Calculations on an added W atom (bonded to 5 O at 1.78 to 1.94 Å; 2.3 Å into the amorphous InGa3Zn2O8 from the interface) at W on Ga's site with added H (charge +4; 2.8 Å into the amorphous InGa3Zn2O8 from the interface) in a stack of amorphous Al2O3 on amorphous InGa3Zn2O8 with DFT-HSE06 (remark: one small model of the interface; includes a wider rearrangement of the stack; a lower structure may be missing) yield an IAO atomic charge of tungsten in the electronic ground state of 2.01 e.